With DFT (r2SCAN), we obtain for KLaFeCl₆ (No. 149) (constrained to the KYFeCl₆ lattice) a net spin moment of 0.44 μ_B/atom.

With DFT (LDA), we obtain for TaMnIr₆ (No. 123) (120° spiral magnetic order) a net spin moment of 0.00 μ_B/atom.